DFT results

Formula & Symmetry & Case & Theory & Remark & Result & measured \\
\hline
Ti6AgSn & P-6m2 & - & PBEsol & without LO-TO splitting & highest Γ-point phonon frequency 265 cm^-1 & - \\
InSn & Pm-3m & - & GW (G₀W₀@PBEsol) & - & electronic DOS in a window of about ±0.2 eV centered on the Fermi energy 0.478 states/eV per atom; ⟨vF⟩ 13.89 10⁵ m/s & - \\
LuTiGe4 & Amm2 & - & rev-vdW-DF2 & doubtful: it includes the strain energy of another functional's geometry & heat of formation -0.5 eV/atom & - \\
InGa2P3 & I-4m2 & +2.4% biaxial strain in the (001) plane & PET-OMat-S (machine-learned potential) & - & lowest optical phonon frequency at Γ (imaginary shown as negative) 75.95 cm^-1; Tr(κL)/3 at room temperature 40.05 W/m-K; 300 K lattice thermal conductivity (LTC) transverse to the c axis 45.85 W/m-K; isotopically pure lattice thermal conductivity κ_pure at room temperature, averaged over x, y and z 41.37 W/m-K & - \\
Mo2WRu3Ni6 & C2/m & -3.6% biaxial strain in the (001) plane, other dimensions held & HISS & - & electronic DOS in a window of about ±0.4 eV centered on the Fermi energy 0.456 states/eV per atom; total energy per atom referenced to zero strain 79.72 meV atom⁻¹; mean in-plane normal stress in the tension-positive convention -32.29 GPa & - \\
Na2RbPS4 & I-42m & - & PET-OMat-S (machine-learned potential) & - & lowest optical phonon frequency at Γ (imaginary shown as negative) 57.27 cm^-1 & - \\
tetragonal yttrium niobate & I4_1/a & +2.4% biaxial strain in the (001) plane, other dimensions held & r2SCAN & without LO-TO splitting & highest Γ-point phonon frequency 782 cm^-1 & unstrained YNbO4 (M fergusonite (monoclinic), C2/c): highest zone-centre phonon 815 cm⁻¹ (powder, Raman-active modes only, Raman spectroscopy) \\
HgIn2PbBr4 & C2/m & - & optB88-vdW & - & direction-averaged hole mass mh (harmonic mean) 0.598 mₑ & - \\